DFT results

With r²SCAN, we obtain for tetragonal Mg2ZrGa (P4/mmm) a Drude plasma frequency of 4.33 eV, a r.m.s. Fermi speed of 5.76 ×10⁵ m/s, a ρλ of 16.6 ×10⁻¹⁶ Ω m², a min. plasma freq. of 3.83 eV, a maximum plasma energy ħω_p of 4.56 eV and a best-axis ρλ of 15.2 ×10⁻¹⁶ Ω m².
With r²SCAN, we obtain for YNiRuSi2 (I-4m2) a Drude plasma frequency of 4.15 eV, a r.m.s. Fermi speed of 4.69 ×10⁵ m/s, a ρλ of 14.9 ×10⁻¹⁶ Ω m², a min. plasma freq. of 3.67 eV, a maximum plasma energy ħω_p of 4.96 eV and a best-axis ρλ of 11.8 ×10⁻¹⁶ Ω m².
Calculations on monoclinic CsK2CeBr8 (P2/m) with r²SCAN+rVV10 yield a Drude plasma frequency of 2.03 eV, a r.m.s. Fermi speed of 6.03 ×10⁵ m/s, a ρλ of 129 ×10⁻¹⁶ Ω m², a min. plasma freq. of 0.04 eV, a maximum plasma energy ħω_p of 3.51 eV and a best-axis ρλ of 43.7 ×10⁻¹⁶ Ω m².
Calculations on Ta3Pd2Pt2 (Cmmm) with r²SCAN yield a Drude plasma frequency of 4.96 eV, a r.m.s. Fermi speed of 5.27 ×10⁵ m/s, a ρλ of 11.2 ×10⁻¹⁶ Ω m², a min. plasma freq. of 2.56 eV, a maximum plasma energy ħω_p of 6.55 eV and a best-axis ρλ of 6.65 ×10⁻¹⁶ Ω m².
Calculations on tetragonal Y5Ir2Bi (I4/mcm) with r²SCAN yield a Drude plasma frequency of 2.29 eV, a r.m.s. Fermi speed of 2.58 ×10⁵ m/s, a ρλ of 26.6 ×10⁻¹⁶ Ω m², a min. plasma freq. of 2.18 eV, a maximum plasma energy ħω_p of 2.34 eV and a best-axis ρλ of 26.5 ×10⁻¹⁶ Ω m².
Calculations on rocksalt PaAs with r²SCAN yield a Drude plasma frequency of 2.43 eV, a r.m.s. Fermi speed of 2.58 ×10⁵ m/s and a ρλ of 25.1 ×10⁻¹⁶ Ω m².
With r²SCAN, we obtain for monoclinic Y3Cu2Al4 (C2/m) a Drude plasma frequency of 3.21 eV, a r.m.s. Fermi speed of 4.39 ×10⁵ m/s, a ρλ of 22.3 ×10⁻¹⁶ Ω m², a min. plasma freq. of 2.71 eV, a maximum plasma energy ħω_p of 3.82 eV and a best-axis ρλ of 16.3 ×10⁻¹⁶ Ω m².
With r²SCAN, we obtain for orthorhombic SrCa3Pd (Amm2) a Drude plasma frequency of 2.77 eV, a r.m.s. Fermi speed of 3.99 ×10⁵ m/s, a ρλ of 27.1 ×10⁻¹⁶ Ω m², a min. plasma freq. of 2.49 eV, a maximum plasma energy ħω_p of 3.04 eV and a best-axis ρλ of 23.6 ×10⁻¹⁶ Ω m².
With r²SCAN+U, we obtain for NiFe(BO3)2 (R-3) a Drude plasma frequency of 2.03 eV, a r.m.s. Fermi speed of 2.84 ×10⁵ m/s, a ρλ of 34.6 ×10⁻¹⁶ Ω m², a min. plasma freq. of 1.75 eV, a maximum plasma energy ħω_p of 2.16 eV and a best-axis ρλ of 31.5 ×10⁻¹⁶ Ω m².
With r²SCAN, we obtain for orthorhombic Ba4MgSbO8 (Cmmm) a Drude plasma frequency of 1.19 eV, a r.m.s. Fermi speed of 1.66 ×10⁵ m/s, a ρλ of 67.8 ×10⁻¹⁶ Ω m², a min. plasma freq. of 0.40 eV, a maximum plasma energy ħω_p of 1.94 eV and a best-axis ρλ of 28.3 ×10⁻¹⁶ Ω m².
With r²SCAN, we obtain for tetragonal ScFe2P2 (I4/mmm) a Drude plasma frequency of 3.87 eV, a r.m.s. Fermi speed of 3.84 ×10⁵ m/s, a ρλ of 14.4 ×10⁻¹⁶ Ω m², a min. plasma freq. of 3.34 eV, a maximum plasma energy ħω_p of 4.76 eV and a best-axis ρλ of 10.5 ×10⁻¹⁶ Ω m².
With r²SCAN, we obtain for tetragonal YAu2Si2 (I4/mmm) a Drude plasma frequency of 4.94 eV, a r.m.s. Fermi speed of 8.29 ×10⁵ m/s, a ρλ of 17.6 ×10⁻¹⁶ Ω m², a min. plasma freq. of 4.74 eV, a maximum plasma energy ħω_p of 5.03 eV and a best-axis ρλ of 16.4 ×10⁻¹⁶ Ω m².